{"formula": "Pt2 S3 Se5 Sn2", "case": "two-dimensional structure", "xc": "DFT-LDA", "remark": "doubtful: the reference from which the result counts may be unsound", "VBM depth below vacuum [eV]": 5.5}
{"formula": "SrCaBr4", "sg": "R-3m", "case": "(11-20) surface, 5.2 Å film", "xc": "DFT-LDA", "VBM depth below vacuum [eV]": 6.0}
{"formula": "trigonal Cd1 Mg1 S1 Te1(11-20) surface", "sg": "P3m1", "case": "8.6 Å thin film", "xc": "DFT-LDA", "VBM depth below vacuum [eV]": 6.0}
{"formula": "Al5 Ga1 N6", "case": "film, in (10-10) orientation,, ~9 Å thick ({11-20} of the parent hexagonal lattice), outermost Al replaced by In", "xc": "DFT-LDA", "VBM depth below vacuum [eV]": 5.5}
{"formula": "InGaAlAs3", "case": "(10-10) film, about 7 Å thick (on the ordered crystal's own axes), with P for the outermost As", "xc": "DFT (PBEsol)", "VBM depth below vacuum [eV]": 5.3}
{"formula": "YScO3", "sg": "P3m1", "case": "(11-20) surface, 7.1 Å film", "xc": "HSEsol", "VBM depth below vacuum [eV]": 5.6}
{"formula": "rhombohedral Al4 As4 Ga1 P1(11-20) surface", "sg": "R3m", "case": "6.0 Å thin film", "xc": "DFT (PBE)", "VBM depth below vacuum [eV]": 5.4}
{"formula": "rhombohedral Ag3 Au1 S2(0001) surface", "sg": "R32", "case": "5.5 Å thin film", "xc": "HSE06@PBE", "VBM depth below vacuum [eV]": 5.9}
{"formula": "CdCl2-type CoCl2", "sg": "R-3m", "case": "sheet, 4 layers", "xc": "PBE+U", "VBM depth below vacuum [eV]": 7.4}
{"formula": "W4S3O5", "case": "sheet", "xc": "DFT-LDA", "remark": "doubtful", "VBM depth below vacuum [eV]": 5.5}
{"formula": "orthorhombic tantalum pentoxide(010) surface", "sg": "Cmmm", "case": "6.6 Å thin film", "xc": "DFT (PBEsol)", "VBM depth below vacuum [eV]": 5.7}
{"formula": "rhombohedral Bi1 Ge1 Sb1 Te4", "sg": "R3m", "case": "two-dimensional structure, N = 2 layers", "xc": "optB88-vdW", "remark": "doubtful", "VBM depth below vacuum [eV]": 4.8}
{"formula": "tetragonal magnesium acetylide(001) surface", "sg": "I4/mmm", "case": "11.2 Å thin film", "xc": "HSE06@PBE", "VBM depth below vacuum [eV]": 7.7}
{"formula": "orthorhombic Cl1 Ge1 P1 Sn1", "sg": "Pmn21", "case": "two-dimensional structure, N = 2 layers", "xc": "DFT-LDA", "VBM depth below vacuum [eV]": 5.6}
{"formula": "In2GaSe3", "case": "sheet", "xc": "PBE+D3", "VBM depth below vacuum [eV]": 5.8}
{"formula": "rhombohedral K1 S2 Y1(11-20) surface", "sg": "R-3m", "case": "6.1 Å thin film", "xc": "SCAN", "VBM depth below vacuum [eV]": 4.5}